DFT results

4H-SiC in P63mc, Cu on Si's site, 4H polytype, hexagonal (h) Si site, charge -2, 1 unpaired electron
functional: r2SCAN
remark: rough, as its electronic state depends on the k-points
interatomic separation r(Cu-C) for the 2 C atoms closest to Cu: 2.01 Å
3rd shortest Cu–C interatomic distance: 2.02 Å
d(Cu–C) for the 4th nearest C atom: 2.04 Å